DFT results

PET-OMat-S (machine-learned potential) predicts that Y at the Sc position in RhScGe [Pnma] (1/8 substitution) has a ΔE_sub of 0.1 eV.
LDA gives Cd at the Ag position in AgSe₂O₅ [P-1] (1/4 substitution) (remark: doubtful: it includes the strain energy of another functional's geometry) a ΔE_sub of -2.0 eV.
HSE12s gives Cu₈Co(001) surface [I4/mmm] (7.1 Å thin film) (remark: doubtful: it includes the strain energy of another functional's geometry) a surface energy per unit area of 1.3 J/m^2.
PBEsol+DMFT gives CoMn₃(110) surface [P4/mmm] (5.9 Å thin film) a largest persistent d-electron local moment in the paramagnet of 3.435 μB and a largest equal-time local magnetic moment of any d shell of 3.616 μB.
SevenNet-l3i5 (machine-learned potential) predicts that InGa2AlO6 [R-3] has a second-order elastic constant C44 of 62.87 GPa, a polycrystalline Poisson's ratio ν (Hill average) of 0.273, a longitudinal sound speed in the polycrystalline material of 6.975 km/s, a S-wave velocity of the polycrystalline material of 3.895 km/s and a ΘD (elastic) of 582.9 K.
r²SCAN gives InCuTeS [P1] a G_VRH of 22.98 GPa, a VRH Young's modulus of 60.87 GPa, a highest Γ-point phonon frequency of the simulation cell of 317.9 cm⁻¹, a polycrystalline Poisson's ratio ν (Hill average) of 0.325, a longitudinal sound speed in the polycrystalline material of 4.007 km/s and a S-wave velocity of the polycrystalline material of 2.042 km/s.
HISS gives InPd₂Gd(110) surface [Fm-3m] (4.8 Å thin film) a work function φ of 3.0 eV.
GGA-PBEsol gives Hg substituting for Al in LiAlO2 [I41/amd] (1 in 10) a net spin magnetisation per cell of 0.999 μB and a largest local spin magnetic moment μ_spin of 0.223 μB.